Calculated properties

Within r2SCAN+rVV10, Na$_{2}$LiBr$_{3}$ (space group Immm, no. 71) is found to have a mean Bader charge (Na) of 0.87 e, a mean Bader charge (Li) of 0.92 e and a mean Bader charge (Br) of -0.89 e.
Ba2Au (space group Fm-3m) was studied in r²SCAN, where its volume equals 41.6 Å³ per atom.
melilite-type La$_{2}$Be$_{2}$GeO$_{7}$ was studied in r2SCAN shifted to the HSE06 gap, where its refractive index at 589 nm (across c) equals 1.90 and its refractive index at 589 nm (along c) equals 1.86.
La5Pt6 (space group Cmmm) was studied in r²SCAN, where its volume equals 24.8 Å³ per atom.
Within r²SCAN, Y6As3PS2 (space group C2/m) is found to have a mean Bader charge (Y) of 1.81 e, a mean Bader charge (As) of -1.90 e, a mean Bader charge (P) of -1.99 e and a mean Bader charge (S) of -1.58 e.
BaCaAg$_{2}$Au$_{2}$ (space group P$\bar{3}$m1, no. 164) was studied in r²SCAN, where its unscreened plasma energy of free electrons equals 4.19 eV, its least unscreened plasma energy over polarisations equals 2.91 eV, its lowest plasmon equals 8.12 eV, its plasmonic quality −ε1/ε2 at 633 nm equals 0.50, its sunlight absorbed by an opaque piece equals 41 % and its daylight through a 10 nm film equals 36 %.
Sr$_{2}$CeUO$_{6}$ (space group P2$_{1}$/c, no. 14) was studied in r2SCAN+U, where its volume equals 16.2 Å³ per atom.
orthorhombic MgB$_{12}$C$_{2}$ was studied in r²SCAN, where its formation energy equals -0.19 eV per atom.
FeNi$_{4}$Al$_{5}$ (space group P4/mmm, no. 123) was studied in r²SCAN, where its mean Bader basin volume (Fe) equals 17.4 Å³, its mean Bader basin volume (Ni) equals 17.8 Å³ and its mean Bader basin volume (Al) equals 6.1 Å³.
Within r²SCAN, KFeUS3 (space group Cmcm) is found to have a plasma frequency of 1.57 eV, a rms Fermi velocity of 2.68 ×10⁵ m/s, a resistivity times mean free path of 55.1 ×10⁻¹⁶ Ω m², a lowest plasma frequency of 0.17 eV, a highest plasma frequency of 1.95 eV and a resistivity times mean free path along best axis of 34.8 ×10⁻¹⁶ Ω m².
Within r²SCAN, Ba$_{4}$AgGa$_{3}$ (space group Pmm2, no. 25) is found to have a states at the Fermi level per eV per atom of its element (Ba 5d) of 0.91, a states at the Fermi level per eV per atom of its element (Ag 4d) of 0.073, a states at the Fermi level per eV per atom of its element (Ga 4s) of 0.023 and a states at the Fermi level per eV per atom of its element (Ga 4p) of 0.96.
FeCoPdPt (space group I$\bar{4}$m2, no. 119) was studied in r²SCAN, where its mean Bader basin volume (Fe) equals 10.2 Å³, its mean Bader basin volume (Co) equals 10.8 Å³, its mean Bader basin volume (Pd) equals 15.2 Å³ and its mean Bader basin volume (Pt) equals 18.1 Å³.
Sr2Au8Bi (space group C2/m) was studied in r²SCAN, where its absorption of a small sphere in water (400 to 700 nm) equals 23 μm²/μm³ and its absorption of a small sphere in water (700 to 1350 nm) equals 4.7 μm²/μm³.
GdMnGe$_{2}$O$_{7}$ (space group Cmme, no. 67) was studied in r2SCAN+U, where its quadrupole coupling size (Mn) equals 20.0 MHz, its highest NQR line (Mn) equals 5.98 MHz, its field gradient Vzz (Ge) equals -10.1 ×10²¹ V/m², its field gradient's asymmetry (Ge) equals 0.31, its quadrupole coupling size (Ge) equals 47.6 MHz and its highest NQR line (Ge) equals 7.88 MHz.
Within r²SCAN, Ti$_{2}$MnAl (space group P4/mmm, no. 123) is found to have a bulk modulus of 153 GPa.
Within r²SCAN, RhGaAl$_{2}$ (space group Cmcm, no. 63) is found to have a mean Bader charge (Rh) of -2.73 e, a mean Bader charge (Ga) of 0.13 e and a mean Bader charge (Al) of 1.30 e.